First-principles data

DD-PBE0 on HSE06 geometries predicts that a complex of an In monovacancy and substitutional N on the O site in bixbyite In₂O₃ [Ia3̄, No. 206] (q = 0, S = 1, 6-coordinate In site, mean In–O distance 2.19 Å, near-C1 symmetry) has a combined contribution of all indium atoms to the net spin magnetisation of 0.08 electrons, a combined contribution of all nitrogen atoms to the net spin magnetisation of 1.20 electrons and a combined contribution of all oxygen atoms to the net spin magnetisation of 0.71 electrons.